When Ba2Lu2O5 (space group C2/m) is calculated with HSE06, the average bond length from Lu to its 5 closest atoms is 2.184 angstrom.